{"formula": "Cr3Si-type V3As", "case": "+1.5% biaxial strain in the (110) plane, other dimensions held", "xc": "r²SCAN", "strain energy [meV atom⁻¹]": 8.716, "average of the two in-plane principal stresses (tension taken as positive) [GPa]": 6.902}
{"formula": "dolomite-type MgCdC2O6", "case": "-1.5% biaxial strain in the (0001) plane, other dimensions held", "xc": "GGA-PBE", "strain energy [meV atom⁻¹]": 4.962, "average of the two in-plane principal stresses (tension taken as positive) [GPa]": -4.588}
{"formula": "As1 Ga1 In1 Sb1", "sg": "R3m", "case": "+4.5% uniaxial strain along [0001]", "xc": "revTPSS", "strain energy [meV atom⁻¹]": 15.29, "stress along the uniaxial loading direction (positive for tension) [GPa]": 3.882}
{"formula": "BeO", "sg": "P42/mnm", "case": "-1% biaxial strain in the (001) plane", "xc": "Tersoff (force field)", "strain energy [meV atom⁻¹]": 3.026, "average of the two in-plane principal stresses (tension taken as positive) [GPa]": -6.214}
{"formula": "rutile TiO2", "sg": "P42/mnm", "case": "+1% biaxial strain in the (001) plane, other dimensions held", "xc": "Buckingham (force field)", "strain energy [meV atom⁻¹]": 3.369, "average of the two in-plane principal stresses (tension taken as positive) [GPa]": 5.195}
{"formula": "NaMnO2", "sg": "P-1", "case": "-2.4% biaxial strain in the (001) plane", "xc": "PET-OMat-S (machine-learned potential)", "strain energy [meV atom⁻¹]": 10.65, "average of the two in-plane principal stresses (tension taken as positive) [GPa]": -6.543}
{"formula": "FeCo2 intermetallic", "sg": "C2/m", "case": "-1.5% uniaxial strain along [001]", "xc": "MEAM (force field)", "strain energy [meV atom⁻¹]": 2.912, "stress along the uniaxial loading direction (positive for tension) [GPa]": -5.659}
{"formula": "hcp Cu", "sg": "P63/mmc", "case": "-1% biaxial strain in the (0001) plane", "xc": "PET-OMAD-S (machine-learned potential)", "strain energy [meV atom⁻¹]": 2.188, "average of the two in-plane principal stresses (tension taken as positive) [GPa]": -3.127}
{"formula": "calcite-type SrCO3", "sg": "R-3c", "case": "-3% uniaxial strain along [1-100]", "xc": "GGA-PBEsol", "strain energy [meV atom⁻¹]": 2.351, "stress along the uniaxial loading direction (positive for tension) [GPa]": -1.655}
{"formula": "magnesium cadmium zinc oxide MgCdZn4O6", "sg": "P2/m", "case": "+1.6% biaxial strain in the (001) plane", "xc": "GGA-PBE", "strain energy [meV atom⁻¹]": 4.887, "average of the two in-plane principal stresses (tension taken as positive) [GPa]": 4.402}
{"formula": "manganese copper telluride MnCuTe2", "sg": "P-3m1", "case": "+1.5% shear strain between [11-20] and [0001]", "xc": "PET-OMat-S (machine-learned potential)", "strain energy [meV atom⁻¹]": 0.191, "shearing stress [GPa]": 0.177}
{"formula": "WMo intermetallic", "sg": "Cmme", "case": "+3% biaxial strain in the (100) plane", "xc": "GGA-PBEsol", "remark": "doubtful", "strain energy [meV atom⁻¹]": 44.84}